First-principles data

Compound	Space group	Case	Functional	Remark	Result
Ba2Cd2Sb3	C2/m	neutral V(Cd) (site 2 of 2), 28-atom supercell, elemental reference states	DFT-PBEsol	doubtful: it relaxed to a cell whose proportions differ from the given one's by over 8%	energy of formation 1.5 eV
Pd2Cu(001)	I4/mmm	slab thickness = 11.0 Å	DFT-PBEsol	doubtful	DOS near EF (about ±0.2 eV) 1.307 states/eV per atom
Ca4CdCu3O8	I4/mmm	-	AM05	doubtful: it includes the strain energy of another functional's geometry	ΔH_mix relative to CaCuO2 (P4/mmm) and CaCdO2 (P4/mmm) -2.177 meV per atom
TaSn2(11-20)	P6222	slab thickness = 8.9 Å	DFT-HSE06	-	electron work function 4.2 eV
Cr3CoTe4Br4	P1	-	optB88-vdW	-	net magnetization 0.8 Bohr magnetons per atom
Cs2AlH4F	P4/mmm	-	DFT (LDA)	-	elastic stiffness constant C44 25.03 GPa; VRH Poisson's ratio 0.232; speed of sound (longitudinal, polycrystalline) 3.843 km/s; transverse elastic wave velocity in the polycrystal 2.270 km/s; θD^el 285.9 K
Pb4Sn2Mg2Te7S	P1	-	DFT-HSE06	-	calculated bandgap energy 0.9 eV
PdPtGe(100)	P4/nmm	slab thickness = 7.7 Å	r2SCAN+SOC	-	electron work function 4.8 eV
Mg2Ni3B	R-3m	Pt substituting for Ni, 1 in 12	MS-PBEl	doubtful: it includes the strain energy of another functional's geometry	substitution energy -1.0 eV
MgSnSb	P1	neutral V(Sn) (site 2 of 2), 24-atom supercell, elemental reference states	SevenNet-0 (machine-learned potential)	doubtful	energy of formation 1.1 eV
Zr2Co2Sn	-	thin film exposing the (100) face, approximately 11 Å thick, indexed in the ordered unit cell, with Fe on the outermost Co sites	DFT-HSE06	-	DOS near EF (about ±0.2 eV) 0.342 states/eV per atom; spin polarisation near the Fermi level 46.11 %; largest local spin magnetic moment μ_spin 3.063 Bohr magnetons
CsZnAs(010)	C2/m	slab thickness = 10.4 Å	DFT-HSE06	-	calculated bandgap energy 1.6 eV